Computed values

When the elementary step *SiH3Cl → *SiH3 + *Cl on Si-terminated C54-TiSi2(111) in the presence of 10.3 preadsorbed CH3 per nm² (slab area 1.36 × 10⁻¹⁴ cm² per cell) is calculated with harmonic transition-state theory on optB88-vdW//rev-vdW-DF2 (remark: the same calculation in rev-vdW-DF2 missed its lab check on clean surfaces' barriers; the layer has a lower arrangement that the search missed; the surface itself rearranges; counts from the reactant's rearranged layer; the top may be too high, as its layer is in a higher form than the reactant's; may include a further rebuilding of the surface; the barrier may be too low, as DFT didn't follow the whole path), the log10(sr) at 300 °C, with sr the reactive sticking coefficient without blocking by the layer is -24.6.
When the Y–Li complex (Y_Hf–Li_i) in monoclinic HfO2 (No. 14) (charge -1, spin 1/2, about C1 symmetry, nucleus: Hf with 7 O at 2.04 to 2.26 Å, 3.64 Å from the atom with the most spin) is calculated with r²SCAN on HSE06 geometries (remark: this charge is never the stable one), the integrated spin magnetization in the atom's Voronoi volume is 0.009 electrons.
We ran DD-PBE0 on HSE06 geometries on N on As's site next to Se on As's site in zinc-blende GaAs (F-43m) (charge 0, spin 1/2, about Cs symmetry, nucleus: As with 4 Ga at 2.44 to 2.50 Å, 2.5 Å from the atom with the most spin, mean of 2 alike) (remark: this charge is never the stable one; the cell is far too small for this state) and found that its eQV_zz/h at the ⁷⁵As nucleus is 31.7 MHz and its integrated spin magnetization in the atom's Voronoi volume is 0.028 electrons.
We ran TASK on r²SCAN geometries on InAlP2 in the P-4m2 structure with 12.5% Cd occupancy of the In sublattice (1.4×10²¹ cm⁻³) (ordered alloy, neutral dopants in a periodic supercell, undoped r2SCAN lattice parameters, without SOC) (remark: not checked against measurements) and found that its zone-folding-corrected Fermi velocity ratio vF(doped)/vF(undoped band) is 0.93, its unfolded spectral weight at the Fermi wave vector kF is 75 %, its site-projected band weight on Cd (Fermi surface) is 7.4 % and its projected weight of the undoped band on the atom to be replaced, at the Fermi surface is 2.1 %.
We ran HSE06 on the F–Hf complex (FO–HfAl) in theta-Al2O3 (charge -1, spin 1/2, on the O site with 3 Al at a mean 1.83 Å and the Al site with 6 O at a mean 1.93 Å, about C1 symmetry, nucleus: Al with 5 O at 1.85 to 2.03 Å, 2.86 Å from the atom with the most spin) and found that its ²⁷Al CQ is -4.35 MHz, its asymmetry parameter η is 0.31, its integrated spin magnetization in the atom's Voronoi volume is 0.150 electrons, its atomic s spin population ρs (PAW sphere) is 0.027 electrons, its local p-channel spin population (PAW-sphere projection) is 0.032 electrons and its d-orbital spin population in the atom's PAW sphere is 0.009 electrons.
When the Pt–Sn complex (PtSi–SnSi) in diamond cubic Si (charge -1, spin 1/2, about C1 symmetry, nucleus: Si with 4 Si at 2.36 Å, 5.9 Å from the atom with the most spin, mean of 2 alike) is calculated with PBEsol on HSE06 geometries (remark: not a gapped ground state in this method; sensitive to the k-mesh; rough, as it's sensitive to the k-mesh; the isotropic part lacks core polarization), the isotropic part of the ²⁹Si hyperfine tensor is -20.5 MHz and the anisotropic part b of the silicon-29 hyperfine interaction (where A∥ = a + 2b) is -2.01 MHz.
We ran DD-r²SCAN on the Mg–N complex (MgSi–NO) in quartz (SiO2) (No. 154) (lowest-energy configuration for each charge state) (remark: its two charges lie on unlike sites or axes; not checked against measurements) and found that its (+1/0) defect level above the top of the valence band is 4.24 eV.
When a Ga atom (bonded to 6 O at 1.90 to 2.12 Å) in amorphous gallium-zinc oxide (5:1 Ga:Zn) (quenched sample no. 7, free of defects) is calculated with r²SCAN with semicore states (remark: such values missed their lab check; a learned potential made the glass), the ⁷¹Ga NMR quadrupolar coupling parameter C_Q is -15.8 MHz.
We ran HSE06 on r²SCAN geometries on an O atom (bonded to 3 Ga; 3.17 Å from the defect) at an O vacancy (charge 0; the missing O was bonded to 2 Ga; nearest metals Ga at 1.4 Å, Ga at 1.6 Å, Ga at 2.7 Å, Ga at 3.6 Å and Ga at 3.6 Å) in non-crystalline Ga2O3 (remark: such values missed their lab check; a learned potential made the glass) and found that its C_Q (e²qQ/h) of ¹⁷O is 4.83 MHz.
We ran BEEF-vdW on rescaled rev-vdW-DF2 geometries on a single zirconium solute atom on a substitutional site 0.7 Å below the (111) surface of molybdenum (remark: the same calculation in rev-vdW-DF2 missed its lab check on pure metals) and found that its substitutional formation energy E_form (Zr supplied by solid zirconium, Mo removed to solid molybdenum) is -0.26 eV and its segregation energy E_seg with respect to the same type of site at a depth of 5.2 Å (negative if this site is favoured) is -0.34 eV.
We ran HSE06 (partly with r²SCAN force constants) + T-matrix on As on C's site in 3C-SiC (F-43m) (charge +1) (remark: not checked against measurements; the defect's scattering is probably a little low; a charged defect's resonance can depend on the cell's size) and found that its f_res,min from the phonon scattering phase shifts, sharp or broad resonance is 5.5 THz.
When the N–P complex (NO–PSi) in zircon-type ZrSiO4 (charge -1, spin 1/2, about C1 symmetry, nucleus: Zr with 8 O at 2.20 to 2.32 Å, with the most spin) is calculated with HSE06 (remark: hardly checked against measurements for such a metal; this charge is never the stable one; much of the isotropic part may be the PAW potential's error; the isotropic part is numerically unsure by about 3 MHz; the orbital term is left out, and may be large; the isotropic part lacks core polarization), the a_iso(⁹¹Zr) is 163 MHz.
We ran RPBE on rescaled rev-vdW-DF2 geometries on stepped Ru(10-15) with one top-plane Ru atom replaced by Rh (remark: the same calculation in rev-vdW-DF2 missed its lab check on pure metals) and found that its substitutional formation energy E_form (Rh supplied by solid rhodium, Ru removed to solid ruthenium) is -0.45 eV and its segregation energy E_seg with respect to the same type of site at a depth of 3.9 Å (negative if this site is favoured) is -0.44 eV.
We ran rev-vdW-DF2 on gaseous Pd(C11H5F6N2)(hfac) (C11H5F6N2 has SMILES FC(F)(F)c1cc(C(F)(F)F)c(-c2ccccn2)[n-]1) (from the crystalline phase in P-1 with Z_prim = 8) and found that its dipole moment is 6.26 D, its average palladium–oxygen bond length is 2.002 Å and its average palladium–nitrogen bond length is 2.001 Å.
We ran r²SCAN ΔSCF on r²SCAN+rVV10 geometries on a surface N atom (bonded to 5 Ti, and to Zr of the adsorbate; 0.1 Å above the adsorbate-free surface's top heavy atom) beside the adsorbed product of the step ZrCp(NMe2)3 → Zr(C5H5)(NMe2)2* + NMe2* on clean TiN(100) slab (adsorption density 0.86 nm⁻²) (remark: its lab check passed, but had no case like this; the program warned about the relaxation's electronic state; the product may have lower forms) and found that its binding energy of the N 1s photoemission line (zero at the Fermi level, calibrated using one measured line) is 397.53 eV, its N 1s core-level shift with respect to the substrate line is 0.31 eV, its N 1s core-level shift excluding final-state screening, relative to the same line of the substrate is 0.31 eV and its final-state contribution to the N 1s core-level shift relative to the substrate peak is 0.00 eV.
When gaseous Sn(SiH3) (name: (silyl)tin) is calculated with binary-encounter-Bethe (BEB) theory on G0W0 levels//ωB97X-D3(BJ) (remark: this method missed its lab check), the maximum total electron-impact ionization cross section is 10.5 Å².
When a substitutional Ce impurity at the Zn site (CeZn) in rhombohedral zinc indium gallium oxide (ZnInGaO4) (No. 160) (modeled as ordered, 1 x 10^20 defects per cm^3 of charge +2, ignoring phonon scattering by free carriers, mean over all directions) is calculated with r²SCAN + T-matrix and Boltzmann transport (remark: this method missed its lab check on dopants that give free carriers; the real, disordered material conducts heat much less well), the lattice thermal conductivity at room temperature with defect scattering from the mass difference only is 20.5 W/(m K).
When the aqueous cleavage of the Ge-O bond of GeH2(GeH3)-OH (a cluster model of germanium) by acid hydrolysis with H3O⁺ (microsolvated by 3 extra waters, 1 mol/L etchant, associative route) is calculated with PBE0-D3(BJ)/SMD//B3LYP-D4 (remark: this method missed its lab check; no saddle was found, so a constrained structure stands in for it), the ΔG_TS1 relative to the sum of the isolated reactants (Ge–O bond making, T = 25 °C) is 28.1 kJ mol⁻¹ and the G_rel(TS2) at 25 °C (Ge–O bond rupture, isolated reactants = 0) is 25.6 kJ mol⁻¹.
We ran rev-vdW-DF2 on Zr incorporated at one Si lattice site in the surface plane of CoSi2(110) with mixed Co–Si termination and found that its Zr height above the topmost atoms of the clean surface is 0.34 Å, its Zr displacement from the ideal lattice site is 0.41 Å, its shortest d(Zr–Co) is 2.52 Å, its shortest d(Zr–Si) is 2.76 Å, its Bader effective charge of Zr is 1.36 e and its largest atomic displacement in the host lattice is 0.35 Å.
We ran RPBE on r²SCAN geometries on a substitutional Re impurity at the Nb site (ReNb) in hexagonal niobium nitride (NbN) (No. 187) (remark: not checked against measurements) and found that its heat of solution of rhenium (references: bulk Re and bulk Nb) is 2.69 eV.
When one Al adatom on strained Rh(111) (εxx = εyy = +1.5%) is calculated with transition-state theory on RPBE with PBEsol's prefactor (remark: not checked against measurements), the per-path rate constant for hopping in the lowest-barrier direction at 25 °C is 1.4e+09 s⁻¹, the per-path rate constant for hopping in the lowest-barrier direction at 100 °C is 6.9e+09 s⁻¹, the per-path rate constant for hopping in the lowest-barrier direction at 250 °C is 4.4e+10 s⁻¹ and the per-path rate constant for hopping in the lowest-barrier direction at 400 °C is 1.2e+11 s⁻¹.
We ran r²SCAN with HSE06 band edges on Pd on Al's site in YAl3N4 (Cm) (an ordered alloy, on the 2a site with 4 N neighbours at a mean 1.95 Å) (remark: a further charge may be stable) and found that its most positive thermodynamically stable charge state is 3 e and its lower limit of the stable charge states is -3 e.
We ran RPBE-D3//r²SCAN+rVV10 on SiMe2(NMe2)2 adsorbed on bare β-Si3N4(0001) (coverage 0.67 per nm², reacted: split into SiC6H17N2 (on N and Si) and H (on N), 1 C-H bond opened) (remark: not checked against measurements; the surface is metastable, as it has a lower form; other products may be lower) and found that its reactive adsorption energy E_ads vs. gas-phase adsorbate (more negative = stronger binding) is -4.66 eV.
When the elementary step Ta(NH)Cl4(ad) → TaCl4(ad) + NH(ad) on ε-TaN(10-11) terminated by N atoms is calculated with RPBE//rev-vdW-DF2 (remark: a bond is so stretched that an adsorbate may be little more than its pieces; the saddle has no imaginary mode on a rigid slab; the barrier may be too low, as DFT didn't follow the whole path), the activation energy from the adsorbed reactant is 0.70 eV.
We ran transition-state theory with Eckart tunneling on ωB97M-V//ωB97X-D3(BJ) (ωB97X-V for some structures) on the gas-phase ligand exchange W((CH3)3CN)2(N(CH3)2)2 + AlH3 → WH((CH3)3CN)2(N(CH3)2) + AlH2(N(CH3)2) (remark: not checked against measurements; in ωB97M-V at 300 °C it's limited by collisions, so only an upper bound; overstated, as the saddle lies below the reactants; the pair may be trapped as a complex) and found that its log10 of the reaction efficiency k/k_coll at 100 °C in the high-pressure limit is 0.0, its log10 of the reaction efficiency k/k_coll at 200 °C in the high-pressure limit is 0.0, its log10 of the reaction efficiency k/k_coll at 300 °C in the high-pressure limit is 0.0 and its log10 of the reaction efficiency k/k_coll at 400 °C in the high-pressure limit is 0.0.
When the Y–H complex (Y_Zr–H_i) in baddeleyite (ZrO2) (charge +1, spin 1/2, about C1 symmetry, nucleus: Zr with 7 O at 2.06 to 2.31 Å, 2.13 Å from the atom with the most spin) is calculated with DD-PBE0 on HSE06 geometries (remark: a lower, rearranged state exists), the integrated spin magnetization in the atom's Voronoi volume is -0.007 electrons.
When a single Ti adatom at an A step (with a square microfacet) of Pt(111) is calculated with PBEsol, the closest Pt contact distance at the base of the step is 2.42 Å, the atoms-in-molecules (Bader) charge at the step foot is 1.46 e and the unsigned Hirshfeld atomic spin moment at the foot of the step is 0.00 Bohr magnetons.
We ran DD-PBE0 on r²SCAN geometries on an interstitial Hf atom in amorphous hydrogenated silicon nitride, a-SiN:H, containing 20 at.% H (defect charge +3, EF at mid-gap, mean over cells (lowest-energy site in each)) (remark: not checked against measurements; the glass is a bond-switching model; the guest binds to a flaw of the glass in some cells) and found that its formation energy with μ_Hf set to the energy of an isolated Hf atom is -3.80 eV.
When a Ga atom (neighbours O at 1.86, 1.89 and 1.93 Å; H at 1.53 Å; nearest metal Ga at 3.12 Å; 1.53 Å from the defect) at interstitial H (charge -1; as H on metal; nearest metals Ga at 1.5 Å, Ga at 2.7 Å, Ga at 2.8 Å, Ga at 2.9 Å and Ga at 3.1 Å) in amorphous indium-gallium oxide (1:5 In:Ga) is calculated with HSE06 on r²SCAN geometries (remark: such values missed their lab check; a learned potential made the glass; usually not the lowest form at this charge), the ⁷¹Ga NMR quadrupolar coupling parameter C_Q is -29.6 MHz and the electric field gradient asymmetry parameter is 0.33.
We ran DD-PBE0 on HSE06 geometries on Hf on Al's site next to a vacancy of Al in wurtzite AlN (P63mc) (charge -1, spin 1/2, about C1 symmetry, nucleus: Al with 4 N at 1.87 to 1.89 Å, 1.87 Å from the atom with the most spin) and found that its integrated spin magnetization in the atom's Voronoi volume is 0.002 electrons.
We ran r²SCAN+rVV10 on Sr single atom on freestanding 1H-MoS2 (monolayer) with a 21.8° tilt grain boundary of 5-7 dislocation cores and S-S bonds (remark: this method missed its lab check) and found that its E_sheet + E_free atom − E_sheet+atom at the most stable site is 4.40 eV, its ΔETS for atom permeation, referenced to the gas-phase atom is 0.35 eV, its E_f at the lowest-energy site (μ_Sr = bulk Sr) is -2.42 eV, its energy at the through-sheet saddle point with respect to bulk strontium is 2.33 eV, its ΔE at the most stable site, relative to an adatom on the defect-free sheet is -2.64 eV and its energy at the through-sheet saddle point with respect to an adatom on the defect-free sheet is 2.11 eV.
We ran r²SCAN+rVV10 on wurtzite-type Al0.75Sc0.25N with zinc substituted on 4.17% and silicon on 4.17% of the cation sites (zero stress, one Al32Sc12Si2Zn2N48 SQS supercell, coherent switching path through the planar layered-hexagonal structure) (remark: not checked against measurements) and found that its polarization switching barrier is 133.0 meV per formula unit, its energy difference between the reversed and initial states at fixed dopant positions is 6.2 meV per formula unit and its Ps along c (ΔP/2) is 117.5 μC cm⁻².